bare W(110) slab, HfCl4 adsorbed on a full inhibitor layer of hexafluoroacetylacetone (enol) (bound by Hhfac → C5HO2F6* + ½ H2; 2.0 per nm²), lateral cell area: 1.48 nm² by transition-state theory on optB88-vdW//r2SCAN+rVV10 (remark: not checked against measurements; with estimated vibrations) -> Arrhenius activation energy of molecular desorption at 250 °C 0.65 eV, base-10 logarithm of the rate constant for desorption of the intact molecule in s⁻¹ at 150 °C 10.5, base-10 logarithm of the rate constant for desorption of the intact molecule in s⁻¹ at 250 °C 12.0, base-10 logarithm of the rate constant for desorption of the intact molecule in s⁻¹ at 350 °C 13.0